crystal & case & method & remark & result \\
\hline
elementary step CH3CH(CH3)OH* ⟶ CH3CH(CH2)OH* + H* on a Ru(0001) surface precovered with 2,4-dimethylpentadienyl (C7H11) at 1.3 nm⁻² & 1.59 nm² cell, dmpd: 2,4-dimethylpentadienyl & harmonic transition-state theory on rev-vdW-DF2 & this method missed its lab check on clean surfaces' barriers; any barrier to entering the layer is left out; may be too fast, as any rise to the separated fragments isn't counted & log10 of the reaction probability per collision from the gas (300 °C, if the layer doesn't block it) -2.8 \\
dissociation of adsorbed AlH(CH3)2 into Al(CH3)2* and H* on the Al/Ni-terminated (110) surface of NiAl at a Cp precoverage of 3.7 nm⁻² & A = 1.64 nm² & harmonic transition-state theory on r2SCAN+rVV10//rev-vdW-DF2 & the same calculation in rev-vdW-DF2 missed its lab check on clean surfaces' barriers; the layer rearranges into a higher form than its reference, and a lower one may exist; any barrier to entering the layer is left out & log10 of the reaction probability per collision from the gas (300 °C, if the layer doesn't block it) 0.0 \\
elementary step CH3CH(CH3)OH* → CH3C(CH3)OH* + H* on Ir(111) precovered with 1.9 cyclopentadienyl groups per nm² & A = 1.61 nm² & harmonic transition-state theory on rev-vdW-DF2 & this method missed its lab check on clean surfaces' barriers; the layer has a lower arrangement that the search missed; any barrier to entering the layer is left out; may be too fast, as any rise to the separated fragments isn't counted & log10 of the reaction probability per collision from the gas (300 °C, if the layer doesn't block it) -3.9 \\
reaction Mo((CH3)3CN)2(N(CH3)2)2* → Mo(CH3C(CH2)(CH3)N)((CH3)3CN)(N(CH3)2)2* + H* on Si-terminated tetragonal MoSi2(112) precovered with 4.8 H per nm² & A = 1.65 nm² & harmonic transition-state theory on RPBE//rev-vdW-DF2 & may be too fast, as any rise to the separated fragments isn't counted & log10 of the reaction probability per collision from the gas (300 °C, if the layer doesn't block it) -30.9 \\
the reaction Rh(acac)(CO)2* → Rh(CH3C(O)CHC(CH2)O)(CO)2* + H* on Rh(211) precovered with 7.9 O per nm² & 1.78 nm² cell, acac: acetylacetonate & harmonic transition-state theory on RPBE//rev-vdW-DF2 & the layer rearranges into a higher form than its reference, and a lower one may exist; may be too fast, as any rise to the separated fragments isn't counted & log10 of the reaction probability per collision from the gas (300 °C, if the layer doesn't block it) -24.2 \\
the reaction Ni(acac)2* → Ni(CH3C(O)CHC(CH2)O)(acac)* + H* on Ni/Si-terminated NiSi(111) precovered with 1.3 acac per nm² & 1.54 nm² cell, acac: acetylacetonate & harmonic transition-state theory on RPBE//rev-vdW-DF2 & may be too fast, as any rise to the separated fragments isn't counted & log10 of the reaction probability per collision from the gas (300 °C, if the layer doesn't block it) -26.3 \\
the reaction Mo(C6H6)2* → Mo(C6H6)* + C6H6* on Mo(110) precovered with 9.1 CO per nm² & 1.75 nm² cell & harmonic transition-state theory on optB88-vdW//rev-vdW-DF2 & the same calculation in rev-vdW-DF2 missed its lab check on clean surfaces' barriers; the barrier may be too high, as the path starts above the reactants' lowest state; the path may rise further; any barrier to entering the layer is left out; only an estimate, as no saddle converged; may be too fast, as any rise to the separated fragments isn't counted & log10 of the reaction probability per collision from the gas (300 °C, if the layer doesn't block it) 0.0 \\
the reaction SiH3CH3* → SiH2CH3* + H* on Si-terminated NbSi2(10-12) precovered with 7.8 CH3O per nm² & 1.53 nm² cell & harmonic transition-state theory on optB88-vdW//rev-vdW-DF2 & the same calculation in rev-vdW-DF2 missed its lab check on clean surfaces' barriers; the surface itself rearranges; the layer rearranges into a higher form than its reference, and a lower one may exist; the barrier may be far too high, as the top wasn't joined to the reactant; no saddle, as the path falls straight to the products & log10 of the reaction probability per collision from the gas (300 °C, if the layer doesn't block it) -12.9 \\
reaction Cu(P(CH3)3)(acac)* → Cu(P(CH3)3)* + acac* on Al-terminated θ-CuAl2(001) precovered with 10.9 Al per nm² & 1.83 nm² cell, acac: acetylacetonate & harmonic transition-state theory on RPBE//rev-vdW-DF2 & the saddle has no imaginary mode on a rigid slab; an earlier saddle may be higher & log10 of the reaction probability per collision from the gas (300 °C) -0.1 \\
the reaction WO2Cl2* → WOCl2* + O* on Si-terminated tetragonal WSi2(112) precovered with 18.5 W per nm² & 1.24 nm² cell & harmonic transition-state theory on RPBE//rev-vdW-DF2 & the barrier may be too high, as the path starts above the reactants' lowest state; the surface itself rearranges; the layer is metastable; only an estimate, as no saddle converged; may be too fast, as any rise to the separated fragments isn't counted; further bonds break past the saddle & log10 of the reaction probability per collision from the gas (300 °C) 0.0 \\
reaction Si2Cl6* → 2 SiCl3* on Co/Si-terminated CoSi(100) precovered with 0.6 iPr-dad per nm² & 1.56 nm² cell, iPr-dad: 1,4-diisopropyl-1,4-diazabutadiene & harmonic transition-state theory on rev-vdW-DF2 & this method missed its lab check on clean surfaces' barriers; the saddle is mainly another motion than the bond's breaking; may be too fast, as any rise to the separated fragments isn't counted; further bonds break past the saddle & log10 of the reaction probability per collision from the gas (300 °C, if the layer doesn't block it) 0.0 \\
splitting of Co(CO)4* into Co(CO)3* and CO* on the silicon-terminated (111) face of CoSi2 already carrying 5.4 adsorbed cobalt atoms per square nanometer & A = 1.12 nm² & harmonic transition-state theory on optB88-vdW//rev-vdW-DF2 & the same calculation in rev-vdW-DF2 missed its lab check on clean surfaces' barriers; the program warned about an electronic state; no saddle, as the path falls straight to the products; may be too fast, as any rise to the separated fragments isn't counted & log10 of the reaction probability per collision from the gas (300 °C) 0.0 \\
reaction Si2Cl6* → SiCl2SiCl3* + Cl* on Ni-terminated δ-Ni2Si(100) (axes b < a < c) precovered with 3.8 Cl per nm² & A = 1.05 nm² & harmonic transition-state theory on rev-vdW-DF2 & this method missed its lab check on clean surfaces' barriers; the layer rearranges into a higher form than its reference, and a lower one may exist; any barrier to entering the layer is left out; DFT didn't follow the whole path; may be too fast, as any rise to the separated fragments isn't counted & log10 of the reaction probability per collision from the gas (300 °C, if the layer doesn't block it) -0.4 \\
the reaction MoF6* → MoF5* + F* on Si-terminated Mo3Si(110) precovered with 7.4 Cl per nm² & 1.35 nm² cell & harmonic transition-state theory on optB88-vdW//rev-vdW-DF2 & the same calculation in rev-vdW-DF2 missed its lab check on clean surfaces' barriers; the layer rearranges into a higher form than its reference, and a lower one may exist; any barrier to entering the layer is left out; may be too fast, as any rise to the separated fragments isn't counted & log10 of the reaction probability per collision from the gas (300 °C, if the layer doesn't block it) 0.0 \\
reaction Si2Cl6* → 2 SiCl3* on Si-terminated C54-TiSi2(111) precovered with 5.1 I per nm² & A = 1.36 nm² & harmonic transition-state theory on RPBE//rev-vdW-DF2 & the surface itself rearranges; the barrier may be too low, as DFT didn't follow the whole path; may be too fast, as any rise to the separated fragments isn't counted & log10 of the reaction probability per collision from the gas (300 °C, if the layer doesn't block it) -38.3 \\
splitting of Al(CH3)3* into Al(CH3)2* and CH3* on the aluminum-terminated (110) face of Al3Ta already carrying 7.2 adsorbed bromine atoms per square nanometer & A = 1.4 nm² & harmonic transition-state theory on r2SCAN+rVV10//rev-vdW-DF2 & the same calculation in rev-vdW-DF2 missed its lab check on clean surfaces' barriers; the layer has a lower arrangement that the search missed; the surface itself rearranges; counts from the reactant's rearranged layer; may include a further rebuilding of the surface; any barrier to entering the layer is left out & log10 of the reaction probability per collision from the gas (300 °C, if the layer doesn't block it) -6.0 \\